Computed values

amorphous Ga-Zn oxide (Ga:Zn = 2:1), O atom (neighbours Ga at 1.81 Å (which has 4 O), Zn at 1.90 Å (4 O), Zn at 1.90 Å (4 O); 3.13 Å from the defect) at an O vacancy (charge +2; the missing O was bonded to 2 Ga and 2 Zn; nearest metals Ga at 2.1 Å, Zn at 2.2 Å, Ga at 2.4 Å, Ga at 3.5 Å and Zn at 3.5 Å); LAK on r2SCAN geometries (remark: such values missed their lab check; a learned potential made the glass; includes a lasting rearrangement of the glass); quadrupole coupling C_Q of ¹⁷O 3.62 MHz; field-gradient asymmetry η 0.53
InGaZnO4 with an amorphous structure, O atom (bonded to 2 In, 1 Ga and 1 Zn; 3.20 Å from the defect) at an O vacancy holding one H (charge -1; as H on metal; the missing O was bonded to 1 Ga and 3 Zn; nearest metals Zn at 1.6 Å, Zn at 1.8 Å, Ga at 1.9 Å, Zn at 2.0 Å and In at 3.4 Å); HSE06 on r2SCAN geometries (remark: such values missed their lab check; a learned potential made the glass; metals trap two of the electrons, and in HSE06 such forms are almost never as stable as charge +1); quadrupole coupling C_Q of ¹⁷O -3.00 MHz
a-InGaZnO (In:Ga:Zn = 1:4:1), O atom (bonded to 1 In, 2 Ga and 1 Zn; 3.31 Å from the defect) at an O vacancy (charge 0; the missing O was bonded to 1 In, 1 Ga and 1 Zn; nearest metals Ga at 1.5 Å, In at 1.8 Å, Zn at 2.5 Å, Ga at 3.3 Å and Ga at 3.5 Å); LAK on r2SCAN geometries (remark: such values missed their lab check; a learned potential made the glass); quadrupole coupling C_Q of ¹⁷O 1.63 MHz
a-InGaZnO (In:Ga:Zn = 2:1:3), O atom (bonded to 1 In, 1 Ga and 2 Zn; 3.19 Å from the defect) at an O vacancy holding one H (charge +1; as H on metal; the missing O was bonded to 3 In and 1 Zn; nearest metals In at 2.0 Å, Zn at 2.3 Å, In at 2.4 Å, In at 2.5 Å and Zn at 2.8 Å); HSE06 on r2SCAN geometries (remark: such values missed their lab check; a learned potential made the glass; the sign means little, as η is near 1); quadrupole coupling C_Q of ¹⁷O 3.13 MHz
amorphous In-Ga-Zn oxide (In:Ga:Zn = 3:1:1), O atom (bonded to 3 In and 1 Ga; 3.08 Å from the defect) at interstitial H (charge -1; as a hydroxyl; nearest metals Zn at 2.3 Å, In at 2.5 Å, Zn at 2.5 Å, In at 2.7 Å and In at 3.0 Å); LAK on r2SCAN geometries (remark: such values missed their lab check; a learned potential made the glass; metals trap two of the electrons, and in HSE06 such forms are almost never as stable as charge +1); quadrupole coupling C_Q of ¹⁷O -1.60 MHz
a-InGaZnO (In:Ga:Zn = 3:2:1), O atom (bonded to 2 In and 1 Ga; 2.63 Å from the defect) at an O vacancy with two H 2.1 and 4.1 Å away (charge +2; as one H on metal and a hydroxyl; the missing O was bonded to 1 In and 2 Ga; the metals nearest to the vacant site are Ga at 2.4 Å, In at 2.5 Å, Ga at 2.6 Å, In at 3.2 Å and In at 3.3 Å); r²SCAN (remark: such values missed their lab check; a learned potential made the glass); quadrupole coupling C_Q of ¹⁷O 5.38 MHz; field-gradient asymmetry η 0.36
In-Ga-O in the amorphous phase (In:Ga at. ratio 1:2), O atom (bonded to 3 Ga at 1.87 to 2.04 Å), undefected host, quenched structure no. 4; r²SCAN (remark: such values missed their lab check; a learned potential made the glass); quadrupole coupling C_Q of ¹⁷O 6.06 MHz; field-gradient asymmetry η 0.44
Ga-Zn-O in the amorphous phase (Ga:Zn at. ratio 1:1), O atom (bonded to 2 Ga and 1 Zn; to 2 Ga and 2 Zn without the defect; 2.79 Å from the defect) at an O vacancy holding one H (charge -1; as H on metal; the missing O was bonded to 1 Ga and 2 Zn; nearest metals Ga at 1.7 Å, Zn at 2.0 Å, Zn at 2.3 Å, Zn at 2.8 Å and Ga at 3.6 Å); r²SCAN (remark: such values missed their lab check; a learned potential made the glass; it may ionize in a larger cell; metals trap two of the electrons); quadrupole coupling C_Q of ¹⁷O 5.43 MHz; field-gradient asymmetry η 0.23
In-Zn-O in the amorphous phase (In:Zn at. ratio 2:1), O atom (bonded to 2 In and 1 Zn; 2.89 Å from the defect) at an O vacancy holding one H (charge +1; as H on metal; the missing O was bonded to 4 In; nearest metals In at 1.9 Å, In at 2.4 Å, In at 2.4 Å, In at 2.8 Å and Zn at 3.5 Å); LAK on r2SCAN geometries (remark: such values missed their lab check; a learned potential made the glass); quadrupole coupling C_Q of ¹⁷O 5.02 MHz
amorphous In-Ga oxide (In:Ga = 2:1), O atom (bonded to 3 In and 1 Ga; 3.24 Å from the defect) at an O vacancy holding one H (charge +1; as H on metal; the missing O was bonded to 2 In and 2 Ga; nearest metals Ga at 1.8 Å, In at 2.2 Å, Ga at 2.3 Å, In at 2.4 Å and Ga at 3.4 Å); LAK on r2SCAN geometries (remark: such values missed their lab check; a learned potential made the glass; the structure isn't a minimum in HSE06); quadrupole coupling C_Q of ¹⁷O 3.00 MHz
a-InGaZnO (In:Ga:Zn = 4:1:1), O atom (bonded to 3 In and 1 Ga; 2.46 Å from the defect) at an O vacancy with one H 3.7 Å away (charge -1; as H on metal; the missing O was bonded to 4 In; the metals nearest to the vacant site are Ga at 1.7 Å, In at 1.7 Å, In at 1.8 Å, In at 3.2 Å and Zn at 3.6 Å); r²SCAN (remark: such values missed their lab check; a learned potential made the glass; it may ionize in a larger cell; metals trap two of the electrons, and in HSE06 such forms are almost never as stable as charge +1); quadrupole coupling C_Q of ¹⁷O 4.49 MHz; field-gradient asymmetry η 0.57
Ga-Zn-O in the amorphous phase (Ga:Zn at. ratio 5:1), O atom (bonded to 2 Ga and 1 Zn at 1.81 to 1.98 Å), undefected host, quenched structure no. 6; r²SCAN (remark: such values missed their lab check; a learned potential made the glass); quadrupole coupling C_Q of ¹⁷O 4.74 MHz; field-gradient asymmetry η 0.25
amorphous In-Ga oxide (In:Ga = 1:5), O atom (bonded to 3 Ga; 3.41 Å from the defect) at an O vacancy (charge +2; the missing O was bonded to 1 In and 2 Ga; nearest metals Ga at 2.1 Å, Ga at 2.4 Å, In at 2.5 Å, Ga at 3.6 Å and Ga at 3.6 Å); r²SCAN (remark: such values missed their lab check; a learned potential made the glass; includes a lasting rearrangement of the glass); quadrupole coupling C_Q of ¹⁷O 5.52 MHz; field-gradient asymmetry η 0.29
In-Ga-O in the amorphous phase (In:Ga at. ratio 1:1), O atom (bonded to 1 In and 2 Ga at 1.86 to 2.10 Å), undefected host, quenched structure no. 7; r²SCAN (remark: such values missed their lab check; a learned potential made the glass); quadrupole coupling C_Q of ¹⁷O 4.94 MHz; field-gradient asymmetry η 0.05
amorphous In-Ga-Zn oxide (In:Ga:Zn = 2:3:1), O atom (bonded to 3 In and 1 Zn; 2.94 Å from the defect) at an O vacancy (charge +2; the missing O was bonded to 2 In, 1 Ga and 1 Zn; nearest metals In at 2.0 Å, Zn at 2.0 Å, In at 2.4 Å, Ga at 2.6 Å and Ga at 3.6 Å); HSE06 on r2SCAN geometries (remark: such values missed their lab check; a learned potential made the glass); quadrupole coupling C_Q of ¹⁷O -4.23 MHz
Ga-Zn-O in the amorphous phase (Ga:Zn at. ratio 1:2), O atom (bonded to 1 Ga and 3 Zn; 3.95 Å from the defect) at interstitial H (charge +1; as a hydroxyl; nearest metals Zn at 2.2 Å, Ga at 2.5 Å, Zn at 2.5 Å, Zn at 2.9 Å and Ga at 3.0 Å); LAK on r2SCAN geometries (remark: such values missed their lab check; a learned potential made the glass); quadrupole coupling C_Q of ¹⁷O -3.46 MHz